formula	space group	system	theory	remark	result
GaPt10Ir2Mn3	No. 99	middle pair	HSE06	-	D(E) averaged from about 0.4 eV below to about 0.4 eV above E_F 0.493 states/eV per atom; degree of spin polarisation around E_F 11.37 %; cell spin magnetic moment 13.91 μ_B; highest spin moment of any atom 4.350 μ_B
GaHf6P2	No. 189	-	HSE06	-	calculated band gap E_g 0.0 eV
Zr3Nb2HfGeSi2	No. 38	-	HSE06	doubtful: the cell and its end members may not have kept one structure	alloy formation enthalpy from the P-62m parent compounds Hf3Zr3GeSi2 and Nb3Zr3GeSi2 -14.84 meV/atom
MoW2Ta	No. 44	-	r2SCAN	-	formation energy -0.1 eV atom⁻¹
Sc2C	No. 164	La atom occupying a Sc lattice site, 1 in 18	PBEsol	-	D(E) averaged from about 0.4 eV below to about 0.4 eV above E_F 0.832 states/eV per atom
InVSe2	P-6m2	(11-20) surface, 6.6 Å film	PBEsol+DMFT	-	largest paramagnetic-state d-shell local moment at long times 0.605 μ_B; max. d-shell μ_inst 1.912 μ_B; m*/m_band 1.431
Ga4Sr3	No. 71	(100) facet, 10.7 Å film	PBEsol	-	E_vac − E_F 3.1 eV
CuAgSc4	No. 123	-	HSE06	-	calculated band gap E_g 0.0 eV
Ag2AuPt	No. 25	(110) facet, 6.9 Å film	PBEsol	-	surface energy σ 1.2 J/m²
BeZnS2	-	(11-20) film, about 7 Å thick ({110} on the underlying cubic axes), with O for the outermost S	HSE03	-	ionization potential (IP) 6.5 eV
HfV6Sn6	P6/mmm	-	r2SCAN	-	D(E) averaged from about 0.4 eV below to about 0.4 eV above E_F 0.578 states/eV per atom
CaB2N4H16	No. 12	Cd atom occupying a B lattice site, 1 in 6	SCAN	-	cell spin magnetic moment 1 μ_B; highest spin moment of any atom 0.195 μ_B
ScYCS	No. 186	(11-20) facet, 8.9 Å film	HSE06	-	surface energy σ 1.6 J/m²
rhombohedral Fe17Y2	No. 166	neutral Y-site vacancy, 38-atom cell, Y-rich	PBEsol	-	formation energy E_f 5.4 eV
VTi2WC4	No. 166	Zr atom occupying a W lattice site, 1 in 4	AM05	-	D(E) averaged from about 0.4 eV below to about 0.4 eV above E_F 0.379 states/eV per atom
IrO2	No. 136	vanadium atom occupying an Ir lattice site, 1 in 8	LDA	doubtful: it includes the strain energy of another functional's geometry	substitutional energy -4.7 eV